Simulation summary

Within hybrid DFT (HSE06), the point defect Zn_In in palladium indium antimonide Pd9In2Sb (space group P4/mmm, No. 123) (substitution level 1/8) is found to have a D(E) averaged from about 0.4 eV below to about 0.4 eV above EF of 0.392 states/eV per atom.

MgTi2Co3 (space group P4/mmm) was studied in DFT (PBEsol), where its D(E) averaged from about 0.4 eV below to about 0.4 eV above EF equals 0.729 states/eV per atom, its spin polarization near the Fermi level equals 11.02 % and its largest atomic spin magnetic moment equals 0.454 Bohr magnetons.

Within rev-vdW-DF2, the point defect Au_V in L12 Co3V (substitution level 1/8) is found to have a D(E) averaged from about 0.4 eV below to about 0.4 eV above EF of 1.222 states/eV per atom.

The point defect Va_Au^0 (site 3 of 5) in intermetallic Au12Ag3Ga (space group P4/mmm, No. 123) (simulation box of 32 atoms) was studied in r2SCAN+D3(BJ)+SOC, where its D(E) averaged from about 0.4 eV below to about 0.4 eV above EF equals 0.312 states/eV per atom.

Within r2SCAN+SOC, Y substituting for Ra in Ra2SrPtO6 (space group Fm-3m) (1 in 8) is found to have a D(E) averaged from about 0.4 eV below to about 0.4 eV above EF of 0.527 states/eV per atom.

Within DFT (PBEsol), the point defect Ag_Ni (site 1 of 4) in intermetallic Ni2InSn (space group Pmm2, No. 25) (substitution level 1/12) (remark: doubtful: the average over energy may be far from the value at the Fermi level itself, and can even change the other way) is found to have a D(E) averaged from about 0.4 eV below to about 0.4 eV above EF of 0.518 states/eV per atom.

Ta2As3P (space group C2/m, No. 12) was studied in SCAN+rVV10, where its D(E) averaged from about 0.4 eV below to about 0.4 eV above EF equals 0.121 states/eV per atom.

Within DFT (PBEsol), a neutral V vacancy (next to 8 V) in V3Mo (space group Fm-3m) (32-atom cell) is found to have a D(E) averaged from about 0.4 eV below to about 0.4 eV above EF of 1.327 states/eV per atom.

intermetallic Rh2PtIn (space group P4/mmm, No. 123) was studied in LDA (VWN), where its D(E) averaged from about 0.4 eV below to about 0.4 eV above EF equals 0.963 states/eV per atom.

Zr4Mg2CN (space group P-3m1, No. 164) was studied in DFT (LDA), where its D(E) averaged from about 0.4 eV below to about 0.4 eV above EF equals 0.680 states/eV per atom.

Within hybrid DFT (HSE06), the point defect Nb_Sn in α-tin (space group Fd-3m, No. 227) (substitution level 1/32) is found to have a D(E) averaged from about 0.4 eV below to about 0.4 eV above EF of 0.209 states/eV per atom.

The point defect As_Si (next to 3 Ni and 6 Ta) in tantalum nickel silicide TaNiSi (space group P-62m, No. 189) (11.1% As doping) was studied in hybrid DFT (HSE06), where its D(E) averaged from about 0.4 eV below to about 0.4 eV above EF equals 0.453 states/eV per atom.